Calculated properties

Calculations on B substituted at the Ti position in non-crystalline Ti₄₂C₁₇N₄₁ (averaged over sites) with PBEsol on r²SCAN geometries (remark: not checked against measurements; a learned potential made the glass; some hops differ from the host atom's; only 1 site gave a value; sites were chosen for an easy hop of the host's atom) yield a binding energy to a neighboring Ti vacancy (positive = attractive) of 0.02 eV and an activation energy of the vacancy hop relative to that of Ti itself (difference in barriers minus vacancy binding) of 0.85 eV.